[LC-ωPBE-D3(BJ)/SMD//B3LYP-D4] breaking of the Si-Ge bond in a cluster model of SiGe, Si(GeH₃)₃-GeH₃, on reaction with OH⁻ in the aqueous phase, adduct-free direct alternative to the lowest reaction path identified, at 1 M etchant with 3 more explicit waters (remark: this method missed its lab check; ωB97M-V's barriers for Ge and SiGe are far above those from measured etch rates): activation free energy at 25 °C (largest rise from the reactants or any earlier minimum) = 76.6 kJ/mol
[a mean-field microkinetic model on r²SCAN+rVV10//rev-vdW-DF2 (worse than guessing on published processes)] thermal atomic layer deposition of rhodium on Rh(211) using CpRh(C2H4)2 followed by O₂ and then H₂, doses: 10 Pa for 2 s then 100 Pa for 10 s then 100 Pa for 10 s, with 5 s purges (remark: this model missed its lab check; every site acts as a step edge in the model; the precursor already loosens a ligand as it lands; the model has no sink for the precursor's carbon, so any that stays limits growth; saturation is unsure, as dense layers rebuild the surface; the slab's lower magnetic state isn't used): T_min of the ALD window (scan range 50–400 °C) = 150 °C
[transition-state theory on optB88-vdW//r²SCAN+rVV10] amorphous SiO2 with 4.1 OH per nm², tetrakis(tert-butoxo)hafnium adsorbed on a full inhibitor layer of trimethoxy(propyl)silane (bound by Si(nPr)(OMe)3 + H* → SiC5H13O2* + CH4O; 2.8 per nm²), 1.45 nm² cell, gas at 10 Pa (remark: not checked against measurements; one patch of a glass that a learned potential made; the slab has a lower form; with estimated vibrations): common logarithm of the fraction of sites occupied by the intact molecule at equilibrium at 250 °C, disregarding reactions = -5.8
[r²SCAN+rVV10] perovskite SrTiO3 with 1 Ta for Ti and 1 N for O in 4 formula units, lowest arrangement found, stress-free, space group P4 (remark: not checked against measurements): maximum displacement d_max of O from its ideal site = 0.34 angstrom, maximum displacement d_max of N from its ideal site = 0.00 angstrom
[r²SCAN on r²SCAN+rVV10 geometries] AlN(0001) with 0.75 F per top-layer Al atom (remark: the slab has an unscreened polarization field): out-of-plane electronic dielectric constant at the center of a thin slab = 4.3
[DFT (LDA)] perovskite phase of NdLuO₃, equilibrium Pnma lattice, pseudocubic a, b, c from shortest to longest, single domain under constant strain at 0 K (remark: not checked against measurements): ΔD/(ε0 ΔE) along c between E = ±1 MV/cm = 26.7, induced polarization along c at 1 MV/cm = 2.28 μC/cm2, energy-storage density W at E = 1 MV/cm (E ∥ c) = 1.13 J/cm³
[rev-vdW-DF2 on r²SCAN+rVV10 geometries] lone lead atom on a free-standing one-layer 1T-ZrS₂ membrane with two S vacancies, one in each face and as near each other as possible (remark: not checked against measurements; may not be converged; the empty opening is metastable; assumes that the spin changes freely): through-sheet diffusion barrier from where the atom lands = 1.14 eV
[TASK] H interstitial near the amorphous HfO₂/amorphous InGaZnO₄ interface, 1.0 Å from interface 1 in a-InGaZnO₄, bonded to 1 O for q = +1 and to 1 In + 1 Zn for q = -1 (remark: one site in one model; shallow levels aren't counted): charge state stable throughout the band gap of amorphous InGaZnO₄ = 1 e